BaSr2Pt7B2 (R-3m) by r2SCAN -> worst-axis ρ0λ 38.4 ×10⁻¹⁶ Ω m²
Y2Rh3Ga (R-3m, no. 166) by r2SCAN -> worst-axis ρ0λ 20.2 ×10⁻¹⁶ Ω m²
YNb3Fe8 (P3m1, no. 156) by r2SCAN -> worst-axis ρ0λ 18.3 ×10⁻¹⁶ Ω m², current spin polarization 5 %
dinickel silicide (Ni2Si) (P-62m, no. 189) by r2SCAN -> worst-axis ρ0λ 20.4 ×10⁻¹⁶ Ω m²
Ca8RhIn2 (C2/m) by r2SCAN -> worst-axis ρ0λ 42.6 ×10⁻¹⁶ Ω m²
Sr2RhAl3 (P63/mmc) by r2SCAN -> worst-axis ρ0λ 30.0 ×10⁻¹⁶ Ω m²
LaY2Pd2Al7 (R-3m, no. 166) by r2SCAN -> worst-axis ρ0λ 28.0 ×10⁻¹⁶ Ω m²
ZrPtCu (I4mm, no. 107) by r2SCAN -> worst-axis ρ0λ 16.6 ×10⁻¹⁶ Ω m²